Relaxed structures from a DFT study of Ti on Hf's site at the coherent twin boundary through the cations on (111) in HfN (Fm-3m)

They can include metastable forms and reference structures, such as a clean host or a free molecule. Learned potentials proposed many of the starting structures, and made any amorphous part.

A guest at one site (Hf125N126Ti), relaxed in r2SCAN:
252
Lattice="9.6 0 0 -4.8 8.3139 0 0 0 36.7369" pbc="T T T"
Hf -0.006 3.699 1.249
Hf 6.406 3.699 1.249
Hf -1.6 6.459 1.249
Hf 1.588 0.917 1.256
Hf 4.812 0.917 1.256
Hf 8 0.915 1.256
Hf 3.2 3.708 1.256
Hf 1.608 6.471 1.256
Hf 4.792 6.471 1.256
N 3.2 1.848 2.536
N 0.008 1.86 2.553
N 6.392 1.86 2.553
N -1.6 4.619 2.569
N 1.593 4.606 2.553
N 4.807 4.606 2.553
N -3.186 7.391 2.553
N -0.014 7.391 2.553
N 3.2 7.39 2.565
Hf 0.004 0.002 3.846
Hf 6.396 0.002 3.846
Hf 8 2.755 3.849
Hf 3.2 5.538 3.846
Hf 0.014 5.551 3.849
Hf 6.386 5.551 3.849
Hf 3.2 0.027 3.884
Hf 1.623 2.758 3.884
Hf 4.777 2.758 3.884
N 1.587 0.916 5.183
N 4.813 0.916 5.183
N 8 0.928 5.189
N -0.006 3.698 5.18
N 3.2 3.711 5.183
N 6.406 3.698 5.18
N -1.6 6.459 5.18
N 1.596 6.464 5.189
N 4.804 6.464 5.189
Ti 3.2 1.848 6.359
Hf 0.036 1.85 6.482
Hf 6.364 1.85 6.482
Hf -1.6 4.619 6.493
Hf 1.616 4.586 6.482
Hf 4.784 4.586 6.482
Hf -3.18 7.42 6.482
Hf -0.02 7.42 6.482
Hf 3.2 7.39 6.463
N 0.003 0.002 7.727
N 3.2 0.029 7.723
N 6.397 0.002 7.727
N 1.626 2.757 7.723
N 4.774 2.757 7.723
N 8 2.761 7.721
N 0.009 5.547 7.721
N 3.2 5.539 7.727
N 6.392 5.547 7.721
Hf 1.614 0.932 9.102
Hf 4.786 0.932 9.102
Hf 8 0.922 9.115
Hf -0.005 3.698 9.12
Hf 3.2 3.679 9.102
Hf 6.405 3.698 9.12
Hf -1.6 6.461 9.12
Hf 1.602 6.467 9.115
Hf 4.798 6.467 9.115
N 0 0 10.506
N 6.4 0 10.506
N -1.6 2.773 10.506
N 1.595 2.774 10.503
N 4.805 2.774 10.503
N -3.199 5.542 10.506
N -0.001 5.542 10.506
N 3.2 5.542 10.506
N -1.6 8.309 10.503
Hf 0.002 1.845 11.758
Hf 3.2 1.848 11.758
Hf 6.398 1.845 11.758
Hf -1.6 4.619 11.774
Hf 1.603 4.618 11.758
Hf 4.797 4.618 11.758
Hf -3.201 7.393 11.758
Hf 0.001 7.393 11.758
Hf 3.2 7.39 11.767
N 1.602 0.925 13.058
N 4.798 0.925 13.058
N 8 0.926 13.055
N 0.002 3.694 13.055
N 3.2 3.693 13.058
N 6.398 3.694 13.055
N -1.6 6.468 13.055
N 1.598 6.465 13.055
N 4.802 6.465 13.055
Hf -0.001 0 14.388
Hf 6.401 0 14.388
Hf 1.597 2.773 14.389
Hf 4.803 2.773 14.389
Hf 8 2.769 14.39
Hf 0.002 5.544 14.39
Hf 3.2 5.543 14.388
Hf 6.398 5.544 14.39
Hf -1.6 8.31 14.389
N 0.001 1.846 15.694
N 3.2 1.848 15.689
N 6.399 1.846 15.694
N -1.6 4.619 15.692
N 1.602 4.618 15.694
N 4.798 4.618 15.694
N -3.2 7.392 15.694
N 0 7.392 15.694
N 3.2 7.39 15.695
Hf 1.601 0.924 16.99
Hf 4.799 0.924 16.99
Hf 8 0.926 16.989
Hf 0 3.695 16.991
Hf 3.2 3.694 16.99
Hf 6.4 3.695 16.991
Hf -1.6 6.466 16.991
Hf 1.598 6.465 16.989
Hf 4.802 6.465 16.989
N 3.2 0 18.302
N 6.401 -0.001 18.3
N 9.599 -0.001 18.3
N -1.6 2.771 18.302
N 1.6 2.771 18.302
N 4.8 2.771 18.302
N -3.2 5.543 18.302
N 0 5.543 18.302
N 3.2 5.544 18.3
Hf 0 1.846 19.613
Hf 3.2 1.848 19.611
Hf 6.4 1.846 19.613
Hf -1.6 4.619 19.61
Hf 1.601 4.619 19.613
Hf 4.799 4.619 19.613
Hf -3.201 7.391 19.613
Hf 0.001 7.391 19.613
Hf 3.2 7.39 19.614
N 1.601 0.924 20.91
N 4.799 0.924 20.91
N 8 0.925 20.909
N -0.001 3.695 20.908
N 3.2 3.694 20.91
N 6.401 3.695 20.908
N -1.6 6.466 20.908
N 1.599 6.466 20.909
N 4.801 6.466 20.909
Hf 3.2 -0.001 22.214
Hf 6.401 -0.001 22.213
Hf 9.599 -0.001 22.213
Hf -1.6 2.772 22.216
Hf 1.6 2.772 22.214
Hf 4.801 2.772 22.214
Hf -3.199 5.542 22.216
Hf -0.001 5.542 22.216
Hf 3.2 5.544 22.213
N 0.001 1.846 23.546
N 3.2 1.848 23.547
N 6.399 1.846 23.546
N -1.6 4.619 23.547
N 1.602 4.618 23.546
N 4.798 4.618 23.546
N -3.201 7.392 23.546
N 0.001 7.392 23.546
N 3.2 7.39 23.547
Hf 1.6 0.924 24.842
Hf 4.8 0.924 24.842
Hf 8 0.924 24.838
Hf -0.001 3.696 24.838
Hf 3.2 3.695 24.842
Hf 6.401 3.696 24.838
Hf -1.6 6.465 24.838
Hf 1.6 6.466 24.838
Hf 4.8 6.466 24.838
N 6.401 -0.001 26.1
N 9.599 -0.001 26.1
N -1.6 2.771 26.101
N 1.599 2.772 26.1
N 4.801 2.772 26.1
N -3.2 5.543 26.101
N 0 5.543 26.101
N 3.2 5.544 26.1
N -1.6 8.312 26.1
Hf 0.001 1.847 27.491
Hf 3.2 1.848 27.491
Hf 6.399 1.847 27.491
Hf -1.6 4.619 27.492
Hf 1.6 4.618 27.491
Hf 4.8 4.618 27.491
Hf -3.2 7.391 27.491
Hf 0 7.391 27.491
Hf 3.2 7.39 27.492
N 0.001 0.001 28.881
N 3.2 0.003 28.882
N 6.399 0.001 28.881
N -1.6 2.77 28.885
N 1.603 2.77 28.882
N 4.798 2.77 28.882
N -3.201 5.543 28.885
N 0.001 5.543 28.885
N 3.2 5.541 28.881
Hf 1.599 0.923 30.148
Hf 4.802 0.923 30.148
Hf 8 0.919 30.143
Hf 0.002 3.694 30.137
Hf 3.2 3.697 30.148
Hf 6.398 3.694 30.137
Hf -1.6 6.469 30.137
Hf 1.604 6.469 30.143
Hf 4.796 6.469 30.143
N 3.2 1.848 31.429
N -0.001 1.855 31.437
N 6.401 1.855 31.437
N -1.6 4.619 31.439
N 1.592 4.616 31.437
N 4.808 4.616 31.437
N -3.194 7.385 31.437
N -0.006 7.385 31.437
N 3.2 7.39 31.437
Hf 3.2 0.011 32.771
Hf 6.401 -0.001 32.764
Hf 9.599 -0.001 32.764
Hf 1.609 2.766 32.771
Hf 4.791 2.766 32.771
Hf 8 2.765 32.771
Hf 0.006 5.546 32.771
Hf 3.2 5.544 32.764
Hf 6.395 5.546 32.771
N 1.593 0.92 34.077
N 4.807 0.92 34.077
N 8 0.92 34.078
N -0.004 3.697 34.065
N 3.2 3.703 34.077
N 6.404 3.697 34.065
N -1.6 6.462 34.065
N 1.604 6.468 34.078
N 4.796 6.468 34.078
Hf 3.2 1.848 35.364
Hf 0.002 1.856 35.371
Hf 6.398 1.856 35.371
Hf -1.6 4.619 35.378
Hf 1.594 4.613 35.371
Hf 4.806 4.613 35.371
Hf -3.192 7.387 35.371
Hf -0.008 7.387 35.371
Hf 3.2 7.39 35.378
N 0.002 0.001 36.671
N 3.2 0.008 36.689
N 6.398 0.001 36.671
N 1.607 2.767 36.689
N 4.793 2.767 36.689
N 8 2.762 36.683
N 0.008 5.547 36.683
N 3.2 5.54 36.671
N 6.392 5.547 36.683

A guest at one site (Hf125N126Ti), relaxed in r2SCAN:
252
Lattice="9.6 0 0 -4.8 8.3139 0 0 0 36.7369" pbc="T T T"
Hf 0 3.713 1.246
Hf -1.585 6.458 1.246
Hf 1.585 6.458 1.246
Hf 1.589 0.918 1.276
Hf 4.8 0.915 1.25
Hf 8.011 0.918 1.276
Hf 3.193 3.699 1.25
Hf 6.407 3.699 1.25
Hf 4.8 6.479 1.276
N 0 1.836 2.548
N 3.202 1.849 2.549
N 6.398 1.849 2.549
N 4.8 4.616 2.549
N -3.21 7.396 2.548
N 3.21 7.396 2.548
N -1.612 4.612 2.562
N 1.612 4.612 2.562
N 0 7.403 2.562
Hf -1.582 2.742 3.845
Hf 1.582 2.742 3.845
Hf 0 5.543 3.831
Hf -3.216 5.573 3.845
Hf 3.216 5.573 3.845
Hf -1.634 8.313 3.845
Hf 1.634 8.313 3.845
Ti 0 0 3.87
Hf 4.8 2.771 3.854
N 1.603 0.925 5.168
N 4.8 0.917 5.168
N 7.997 0.925 5.168
N 0 3.703 5.173
N 3.194 3.699 5.168
N 6.406 3.699 5.168
N -1.593 6.462 5.173
N 1.593 6.462 5.173
N 4.8 6.463 5.168
Hf 0 1.827 6.436
Hf -3.218 7.401 6.436
Hf 3.218 7.401 6.436
Hf 3.199 1.847 6.478
Hf 6.401 1.847 6.478
Hf -1.606 4.615 6.473
Hf 1.606 4.615 6.473
Hf 4.8 4.62 6.478
Hf 0 7.397 6.473
N 0 0 7.724
N -1.593 2.766 7.72
N 1.593 2.766 7.72
N 4.8 2.771 7.72
N 0 5.543 7.717
N -3.201 5.551 7.72
N 3.201 5.551 7.72
N -1.608 8.31 7.72
N 1.608 8.31 7.72
Hf 1.6 0.923 9.111
Hf 4.8 0.922 9.113
Hf 8.001 0.923 9.111
Hf 0 3.695 9.111
Hf 3.199 3.696 9.113
Hf 6.401 3.696 9.113
Hf -1.6 6.467 9.111
Hf 1.6 6.467 9.111
Hf 4.8 6.467 9.111
N 0 0 10.504
N 3.201 0.002 10.503
N 6.399 0.002 10.503
N 1.602 2.771 10.503
N 4.8 2.771 10.502
N 7.998 2.771 10.503
N 0 5.543 10.503
N 3.201 5.541 10.503
N 6.399 5.541 10.503
Hf 0 1.848 11.762
Hf 3.2 1.847 11.768
Hf 6.4 1.847 11.768
Hf -1.599 4.619 11.766
Hf 1.599 4.619 11.766
Hf 4.8 4.619 11.768
Hf -3.2 7.39 11.762
Hf 0 7.389 11.766
Hf 3.2 7.39 11.762
N 1.599 0.923 13.057
N 4.8 0.923 13.057
N 8.001 0.923 13.057
N 0 3.693 13.057
N 3.2 3.695 13.057
N 6.4 3.695 13.057
N -1.601 6.467 13.057
N 1.601 6.467 13.057
N 4.8 6.468 13.057
Hf 0 0 14.389
Hf 3.201 0 14.389
Hf 6.399 0 14.389
Hf -1.6 2.772 14.389
Hf 1.6 2.772 14.389
Hf 4.8 2.771 14.389
Hf -3.2 5.542 14.389
Hf 0 5.543 14.387
Hf 3.2 5.542 14.389
N 0 1.848 15.694
N 3.199 1.847 15.695
N 6.401 1.847 15.695
N -1.599 4.619 15.696
N 1.599 4.619 15.696
N 4.8 4.619 15.695
N -3.2 7.39 15.694
N 0 7.389 15.696
N 3.2 7.39 15.694
Hf 1.599 0.923 16.992
Hf 4.8 0.925 16.993
Hf 8.001 0.923 16.992
Hf 0 3.694 16.993
Hf 3.201 3.695 16.993
Hf 6.399 3.695 16.993
Hf -1.601 6.467 16.993
Hf 1.601 6.467 16.993
Hf 4.8 6.467 16.992
N 0 0 18.304
N 3.2 0 18.303
N 6.4 0 18.303
N -1.6 2.771 18.303
N 1.6 2.771 18.303
N 4.8 2.771 18.304
N -3.2 5.542 18.303
N 0 5.543 18.3
N 3.2 5.542 18.303
Hf 0 1.848 19.613
Hf 3.2 1.847 19.613
Hf 6.4 1.847 19.613
Hf -1.598 4.62 19.613
Hf 1.598 4.62 19.613
Hf 4.8 4.619 19.613
Hf -3.199 7.39 19.613
Hf 0 7.388 19.613
Hf 3.199 7.39 19.613
N 1.6 0.924 20.91
N 4.8 0.924 20.909
N 8 0.924 20.91
N 0 3.694 20.912
N 3.2 3.695 20.909
N 6.4 3.695 20.909
N -1.601 6.467 20.912
N 1.601 6.467 20.912
N 4.8 6.467 20.91
Hf 0 0 22.217
Hf 3.201 0.001 22.217
Hf 6.399 0.001 22.217
Hf 1.601 2.771 22.217
Hf 4.8 2.771 22.219
Hf 7.999 2.771 22.217
Hf 0 5.543 22.215
Hf 3.2 5.542 22.217
Hf 6.4 5.542 22.217
N 0 1.847 23.548
N 3.199 1.847 23.549
N 6.401 1.847 23.549
N -1.599 4.619 23.548
N 1.599 4.619 23.548
N 4.8 4.62 23.549
N -3.2 7.39 23.548
N 0 7.389 23.548
N 3.2 7.39 23.548
Hf 1.6 0.924 24.842
Hf 4.8 0.924 24.84
Hf 8 0.924 24.842
Hf 0 3.695 24.84
Hf 3.2 3.695 24.84
Hf 6.4 3.695 24.84
Hf -1.6 6.466 24.84
Hf 1.6 6.466 24.84
Hf 4.8 6.466 24.842
N 0 0 26.101
N 3.201 0 26.102
N 6.399 0 26.102
N -1.6 2.772 26.102
N 1.6 2.772 26.102
N 4.8 2.771 26.103
N -3.2 5.542 26.102
N 0 5.543 26.103
N 3.2 5.542 26.102
Hf 0 1.847 27.493
Hf 3.2 1.848 27.494
Hf 6.4 1.848 27.494
Hf -1.6 4.619 27.493
Hf 1.6 4.619 27.493
Hf 4.8 4.619 27.494
Hf -3.2 7.39 27.493
Hf 0 7.39 27.493
Hf 3.2 7.39 27.493
N 0 0 28.881
N 3.198 0.001 28.885
N 6.402 0.001 28.885
N 1.6 2.769 28.885
N 4.8 2.771 28.888
N 8 2.769 28.885
N 0 5.543 28.885
N 3.202 5.544 28.885
N 6.398 5.544 28.885
Hf 1.597 0.922 30.149
Hf 4.8 0.921 30.141
Hf 8.003 0.922 30.149
Hf 0 3.696 30.143
Hf 3.197 3.697 30.141
Hf 6.403 3.697 30.141
Hf -1.6 6.466 30.143
Hf 1.6 6.466 30.143
Hf 4.8 6.47 30.149
N 0 1.852 31.436
N 3.206 1.851 31.436
N 6.394 1.851 31.436
N -1.603 4.617 31.441
N 1.603 4.617 31.441
N 4.8 4.611 31.436
N -3.196 7.388 31.436
N 0 7.393 31.441
N 3.196 7.388 31.436
Hf 0 0 32.769
Hf 3.194 0.002 32.771
Hf 6.407 0.002 32.771
Hf 1.598 2.765 32.771
Hf 4.8 2.771 32.778
Hf 8.002 2.765 32.771
Hf 0 5.543 32.764
Hf 3.205 5.547 32.771
Hf 6.395 5.547 32.771
N 1.6 0.924 34.082
N 4.8 0.916 34.07
N 8 0.924 34.082
N 0 3.7 34.075
N 3.193 3.699 34.07
N 6.407 3.699 34.07
N -1.595 6.464 34.075
N 1.595 6.464 34.075
N 4.8 6.466 34.082
Hf 0 1.848 35.37
Hf 3.207 1.851 35.369
Hf 6.393 1.851 35.369
Hf -1.603 4.617 35.378
Hf 1.603 4.617 35.378
Hf 4.8 4.611 35.369
Hf -3.2 7.39 35.37
Hf 0 7.393 35.378
Hf 3.2 7.39 35.37
N 0 0 36.686
N 3.189 0.003 36.684
N 6.411 0.003 36.684
N 1.597 2.76 36.684
N 4.8 2.771 36.692
N 8.003 2.76 36.684
N 0 5.543 36.666
N 3.208 5.551 36.684
N 6.392 5.551 36.684

A guest at one site (Hf125N126Ti), relaxed in r2SCAN:
252
Lattice="9.6 0 0 -4.8 8.3139 0 0 0 36.7369" pbc="T T T"
Hf 1.6 0.924 1.25
Hf 4.799 0.926 1.255
Hf 8.001 0.926 1.255
Hf -0.002 3.693 1.255
Hf 3.202 3.693 1.255
Hf 6.4 3.695 1.254
Hf -1.603 6.466 1.255
Hf 1.6 6.466 1.252
Hf 4.803 6.466 1.255
N 1.6 4.618 2.547
N -0.001 7.39 2.547
N 3.201 7.39 2.547
N 0.002 1.846 2.555
N 3.198 1.846 2.555
N 6.4 1.844 2.551
N -1.597 4.62 2.551
N 4.797 4.62 2.551
N -3.2 7.392 2.555
Hf 1.6 2.773 3.857
Hf 4.805 2.774 3.855
Hf 7.995 2.774 3.855
Hf 0.004 5.545 3.858
Hf 3.196 5.545 3.858
Hf 6.4 5.537 3.855
Hf -1.598 8.313 3.857
Hf 1.6 8.309 3.858
Hf 4.798 8.313 3.857
N 1.6 0.924 5.193
N 4.794 0.929 5.188
N 8.006 0.929 5.188
N -0.001 3.687 5.188
N 3.201 3.687 5.188
N 6.4 3.695 5.192
N -1.607 6.47 5.188
N 1.6 6.466 5.185
N 4.807 6.47 5.188
Hf 0.01 1.842 6.499
Hf 3.19 1.842 6.499
Hf 6.4 1.845 6.476
Hf -1.598 4.62 6.476
Hf 1.6 4.626 6.471
Hf 4.798 4.62 6.476
Hf -3.2 7.402 6.499
Hf 0.006 7.387 6.471
Hf 3.194 7.387 6.471
N 0.003 0.002 7.743
N 3.197 0.002 7.743
N 6.4 0.002 7.737
N -1.594 2.768 7.74
N 1.6 2.768 7.743
N 4.794 2.768 7.74
N -3.2 5.55 7.74
N -0.001 5.542 7.737
N 3.201 5.542 7.737
Ti 1.6 0.924 9.122
Hf 4.784 0.916 9.122
Hf 8.017 0.916 9.122
Hf 0.015 3.685 9.122
Hf 3.185 3.685 9.122
Hf 6.4 3.695 9.122
Hf -1.601 6.485 9.122
Hf 1.6 6.466 9.122
Hf 4.801 6.485 9.122
N 0.003 0.002 10.502
N 3.197 0.002 10.502
N 6.4 0.002 10.508
N -1.594 2.768 10.505
N 1.6 2.768 10.502
N 4.794 2.768 10.505
N -3.2 5.549 10.505
N -0.001 5.542 10.508
N 3.201 5.542 10.508
Hf 0.01 1.842 11.745
Hf 3.19 1.842 11.745
Hf -3.2 7.402 11.745
Hf 6.4 1.845 11.769
Hf -1.598 4.62 11.769
Hf 1.6 4.626 11.774
Hf 4.798 4.62 11.769
Hf 0.006 7.387 11.774
Hf 3.194 7.387 11.774
N 1.6 0.924 13.052
N 4.793 0.929 13.056
N 8.007 0.929 13.056
N -0.001 3.687 13.056
N 3.201 3.687 13.056
N 6.4 3.695 13.053
N -1.608 6.47 13.056
N 1.6 6.466 13.06
N 4.808 6.47 13.056
Hf 1.6 2.773 14.388
Hf 4.805 2.774 14.39
Hf 7.995 2.774 14.39
Hf 0.004 5.545 14.387
Hf 3.196 5.545 14.387
Hf 6.4 5.537 14.39
Hf -1.598 8.313 14.388
Hf 1.6 8.309 14.387
Hf 4.798 8.313 14.388
N 0.002 1.846 15.69
N 3.198 1.846 15.69
N 6.4 1.844 15.694
N -1.597 4.62 15.694
N 1.6 4.618 15.698
N 4.797 4.62 15.694
N -3.2 7.392 15.69
N -0.001 7.39 15.698
N 3.201 7.39 15.698
Hf 1.6 0.924 16.995
Hf 4.799 0.927 16.99
Hf 8.001 0.927 16.99
Hf -0.002 3.693 16.99
Hf 3.202 3.693 16.99
Hf 6.4 3.695 16.991
Hf -1.603 6.466 16.99
Hf 1.6 6.466 16.992
Hf 4.803 6.466 16.99
N -1.601 2.772 18.303
N 1.6 2.774 18.3
N 4.801 2.772 18.303
N -3.2 5.541 18.303
N 0.001 5.543 18.3
N 3.199 5.543 18.3
N -1.597 8.312 18.3
N 1.6 8.313 18.3
N 4.797 8.312 18.3
Hf 0.002 1.847 19.61
Hf 3.198 1.847 19.61
Hf 6.4 1.846 19.612
Hf -1.598 4.62 19.612
Hf 1.6 4.618 19.613
Hf 4.798 4.62 19.612
Hf -3.2 7.392 19.61
Hf -0.001 7.39 19.613
Hf 3.201 7.39 19.613
N 1.6 0.924 20.913
N 4.799 0.925 20.909
N 8.001 0.925 20.909
N -0.001 3.694 20.909
N 3.201 3.694 20.909
N 6.4 3.695 20.907
N -1.602 6.466 20.909
N 1.6 6.466 20.909
N 4.802 6.466 20.909
Hf 6.4 0 22.215
Hf -1.601 2.772 22.215
Hf 1.6 2.774 22.214
Hf 4.801 2.772 22.215
Hf -3.2 5.542 22.215
Hf 0 5.543 22.215
Hf 3.2 5.543 22.215
Hf -1.597 8.312 22.214
Hf 4.797 8.312 22.214
N 0.001 1.847 23.545
N 3.199 1.847 23.545
N 6.4 1.846 23.546
N -1.599 4.619 23.546
N 1.6 4.617 23.547
N 4.799 4.619 23.546
N -3.2 7.391 23.545
N -0.001 7.391 23.547
N 3.201 7.391 23.547
Hf 1.6 0.924 24.84
Hf 4.801 0.924 24.84
Hf 7.999 0.924 24.84
Hf -0.001 3.695 24.84
Hf 3.201 3.695 24.84
Hf 6.4 3.695 24.837
Hf -1.6 6.466 24.84
Hf 1.6 6.466 24.836
Hf 4.8 6.466 24.84
N 0 0 26.1
N 3.2 0 26.1
N 6.4 0 26.1
N -1.6 2.771 26.1
N 1.6 2.772 26.1
N 4.8 2.771 26.1
N -3.2 5.542 26.1
N 0 5.543 26.1
N 3.2 5.543 26.1
Hf 0 1.847 27.491
Hf 3.2 1.847 27.491
Hf 6.4 1.848 27.491
Hf -1.6 4.619 27.491
Hf 1.6 4.62 27.491
Hf 4.8 4.619 27.491
Hf -3.2 7.39 27.491
Hf 0.001 7.39 27.491
Hf 3.199 7.39 27.491
N 0 0 28.882
N 3.2 0 28.882
N 6.4 0 28.882
N -1.6 2.771 28.882
N 1.6 2.772 28.882
N 4.8 2.771 28.882
N -3.2 5.542 28.882
N 0 5.543 28.882
N 3.2 5.543 28.882
Hf 1.6 0.924 30.142
Hf 4.801 0.924 30.142
Hf 7.999 0.924 30.142
Hf -0.001 3.695 30.142
Hf 3.201 3.695 30.142
Hf 6.4 3.695 30.145
Hf -1.6 6.466 30.142
Hf 1.6 6.466 30.145
Hf 4.8 6.466 30.142
N 0.001 1.847 31.436
N 3.199 1.847 31.436
N 6.4 1.846 31.435
N -1.599 4.619 31.435
N 1.6 4.617 31.435
N 4.799 4.619 31.435
N -3.2 7.391 31.436
N -0.001 7.391 31.435
N 3.201 7.391 31.435
Hf 6.4 0 32.767
Hf -1.601 2.772 32.766
Hf 1.6 2.774 32.768
Hf 4.801 2.772 32.766
Hf -3.2 5.542 32.766
Hf 0 5.543 32.767
Hf 3.2 5.543 32.767
Hf -1.597 8.312 32.768
Hf 4.797 8.312 32.768
N 1.6 0.924 34.069
N 4.799 0.925 34.073
N 8.001 0.925 34.073
N -0.001 3.694 34.073
N 3.201 3.694 34.073
N 6.4 3.695 34.075
N -1.602 6.466 34.073
N 1.6 6.466 34.073
N 4.802 6.466 34.073
Hf 0.002 1.847 35.371
Hf 3.198 1.847 35.371
Hf 6.4 1.846 35.37
Hf -1.599 4.62 35.37
Hf 1.6 4.618 35.369
Hf 4.799 4.62 35.37
Hf -3.2 7.392 35.371
Hf 0 7.39 35.369
Hf 3.2 7.39 35.369
N 6.4 -0.001 36.682
N -1.601 2.772 36.678
N 1.6 2.774 36.681
N 4.801 2.772 36.678
N -3.2 5.541 36.678
N 0.001 5.543 36.682
N 3.199 5.543 36.682
N -1.598 8.312 36.681
N 4.798 8.312 36.681
